compound & symmetry & functional & result \\
\hline
CuAu$_6$ & P4/mmm & r2SCAN & mean Bader basin volume (Cu) 11.4 Å³; mean Bader basin volume (Au) 19.2 Å³ \\
Y$_4$PtPTe$_2$ & P2/m & r2SCAN+rVV10 & mean Bader basin volume (Y) 15.9 Å³; mean Bader basin volume (Pt) 35.4 Å³; mean Bader basin volume (P) 31.9 Å³; mean Bader basin volume (Te) 40.0 Å³ \\
Ba$_{28}$In$_{11}$ & Imm2 & r2SCAN & mean Bader basin volume (Ba) 38.9 Å³; mean Bader basin volume (In) 68.4 Å³ \\
C8H24Br3N4O4Pd & C2 & r2SCAN+rVV10 & mean Bader basin volume (N) 11.5 Å³; mean Bader basin volume (H) 4.7 Å³; mean Bader basin volume (Pd) 13.4 Å³; mean Bader basin volume (C) 6.9 Å³; mean Bader basin volume (O) 16.8 Å³; mean Bader basin volume (Br) 37.3 Å³ \\
KEuPSe$_4$ & P2$_1$/m & r2SCAN+rVV10 & mean Bader basin volume (K) 22.0 Å³; mean Bader basin volume (Eu) 20.7 Å³; mean Bader basin volume (P) 14.4 Å³; mean Bader basin volume (Se) 35.5 Å³ \\
MgNb$_5$Ru$_6$ & Immm & r2SCAN & mean Bader basin volume (Mg) 4.9 Å³; mean Bader basin volume (Nb) 13.2 Å³; mean Bader basin volume (Ru) 19.2 Å³ \\
FrCoCl$_3$ & P6$_3$/mmc & r2SCAN+U+rVV10 & mean Bader basin volume (Fr) 39.9 Å³; mean Bader basin volume (Co) 10.4 Å³; mean Bader basin volume (Cl) 28.7 Å³ \\
C$_9$H$_6$BrClS & P2$_1$/c & r2SCAN+rVV10 & mean Bader basin volume (C) 10.2 Å³; mean Bader basin volume (H) 6.2 Å³; mean Bader basin volume (S) 24.6 Å³; mean Bader basin volume (Br) 35.7 Å³; mean Bader basin volume (Cl) 29.9 Å³ \\
BaNi$_2$Al & Pmmn & r2SCAN & mean Bader basin volume (Ba) 29.4 Å³; mean Bader basin volume (Ni) 21.7 Å³; mean Bader basin volume (Al) 12.4 Å³ \\
La$_8$GeAs$_3$Se$_4$ & R-3m & r2SCAN+rVV10 & mean Bader basin volume (La) 23.3 Å³; mean Bader basin volume (Ge) 35.7 Å³; mean Bader basin volume (As) 35.0 Å³; mean Bader basin volume (Se) 34.2 Å³ \\
KCu$_2$VBr$_8$ & P-1 & r2SCAN+rVV10 & mean Bader basin volume (K) 22.6 Å³; mean Bader basin volume (Cu) 14.3 Å³; mean Bader basin volume (V) 9.5 Å³; mean Bader basin volume (Br) 34.2 Å³ \\
Sr$_2$RhCuAl$_4$ & Amm2 & r2SCAN & mean Bader basin volume (Sr) 20.5 Å³; mean Bader basin volume (Rh) 36.0 Å³; mean Bader basin volume (Cu) 27.4 Å³; mean Bader basin volume (Al) 17.5 Å³ \\
SrCa2IrO6 & P21/c & r2SCAN & mean Bader basin volume (Sr) 16.3 Å³; mean Bader basin volume (Ca) 12.2 Å³; mean Bader basin volume (Ir) 10.6 Å³; mean Bader basin volume (O) 14.2 Å³ \\
ZrCuAl & Imm2 & r2SCAN & mean Bader basin volume (Zr) 15.5 Å³; mean Bader basin volume (Cu) 21.1 Å³; mean Bader basin volume (Al) 13.7 Å³ \\
TiW$_2$Se$_2$S$_4$ & P3m1 & r2SCAN+rVV10 & mean Bader basin volume (Ti) 9.3 Å³; mean Bader basin volume (W) 13.2 Å³; mean Bader basin volume (Se) 26.8 Å³; mean Bader basin volume (S) 22.3 Å³ \\
Ta$_3$Mo$_{13}$ & Amm2 & r2SCAN & mean Bader basin volume (Ta) 15.3 Å³; mean Bader basin volume (Mo) 16.2 Å³ \\